Relaxed structures from a DFT study of HCHO adsorbed on bare monoclinic ZrO2(-111)

They can include metastable forms and reference structures, such as a clean host or a free molecule. Learned potentials proposed many of the starting structures, and made any amorphous part.

A slab (CH2O73Zr36), relaxed in r2SCAN+rVV10 with the first 36 atoms held:
112
Lattice="11.9703 0 0 -4.9808 11.1149 0 0 0 26" pbc="T T F"
O 8.003 3.232 5
O 2.352 6.937 5
O -3.298 10.642 5
O 10.682 0.442 5.446
O 5.032 4.147 5.446
O -0.619 7.852 5.446
O 4.436 0.532 5.537
O -1.214 4.237 5.537
O 5.106 7.942 5.537
O 8.232 0.659 5.926
Zr 9.528 2.347 5.899
O 2.582 4.364 5.926
Zr 3.877 6.052 5.899
O -3.069 8.069 5.926
Zr -1.773 9.757 5.899
O 1.8 2.027 6.142
O 8.12 5.732 6.142
O 2.47 9.437 6.142
Zr 3.832 2.599 6.155
Zr -1.819 6.304 6.155
Zr 4.501 10.009 6.155
Zr 6.307 0.128 6.431
Zr 0.589 0.353 6.428
Zr 0.657 3.833 6.431
Zr 6.909 4.058 6.428
Zr 6.976 7.538 6.431
Zr 1.258 7.763 6.428
O 5.876 2.143 6.948
O 0.226 5.848 6.948
O 6.546 9.553 6.948
O -0.562 2.257 7.149
O 5.758 5.962 7.149
O 0.108 9.667 7.149
O 8.593 3.098 7.498
O 2.943 6.803 7.498
O -2.708 10.508 7.498
O 3.77 2.947 8.139
O -1.887 6.639 8.132
O 4.44 10.351 8.145
O 6.694 0.205 8.517
O 1.036 3.898 8.512
O 7.354 7.63 8.506
O 0.246 0.305 8.731
O 6.563 4.005 8.733
O 0.915 7.716 8.735
Zr 5.535 2.071 9.051
Zr -0.092 5.771 9.061
Zr 6.2 9.472 9.052
O 4.26 0.47 9.229
O 4.915 7.885 9.239
Zr -0.286 2.28 9.3
O -1.382 4.171 9.285
Zr 6.051 5.999 9.284
Zr 0.396 9.693 9.293
Zr 8.61 3.6 9.503
Zr -2.681 11.005 9.49
O 9.718 1.716 9.559
O 4.105 5.428 9.597
Zr 2.951 7.284 9.552
O -1.575 9.15 9.564
Zr -2.855 7.545 9.745
Zr 8.447 0.117 9.768
Zr 2.801 3.863 9.76
O 1.785 1.884 10.084
O 8.107 5.591 10.063
O 2.452 9.284 10.098
O 7.296 1.973 10.304
O 1.653 5.674 10.281
O -4.005 9.398 10.299
O -1.079 6.749 10.613
O 4.576 2.955 10.664
O 5.263 10.393 10.679
O 6.097 6.534 11.293
O 0.396 10.127 11.337
O -0.309 2.573 11.371
O 8.916 3.623 11.642
O -2.413 11.066 11.641
O 3.195 7.317 11.721
O 2.454 3.711 11.836
O 8.114 0.031 11.872
O -3.177 7.464 11.854
Zr 1.524 1.769 12.279
Zr 7.67 2.036 12.385
Zr 7.73 5.561 12.383
Zr 2.099 9.186 12.393
Zr -3.619 9.481 12.387
O -0.052 5.147 12.464
Zr 4.523 3.306 12.649
O 6.571 3.854 12.649
Zr 1.994 5.671 12.554
Zr -1.148 6.972 12.603
Zr 5.193 10.707 12.664
O 0.266 0.2 12.82
Zr -1.296 3.571 12.816
O 0.86 7.501 12.799
O 6.429 8.96 12.845
O 5.767 1.514 12.901
Zr 5.114 7.24 12.881
Zr -0.503 10.921 12.938
O 4.101 5.322 13.118
O 9.549 1.675 13.302
O -1.763 9.099 13.276
O 3.303 1.724 13.361
O -2.361 5.444 13.375
O 3.991 9.159 13.357
O 6.672 6.398 13.799
O 1.019 10.053 13.825
O 0.451 2.859 13.866
O 1.762 4.755 14.369
C 0.828 3.879 14.822
H -0.117 4.411 15.096
H 1.182 3.356 15.719
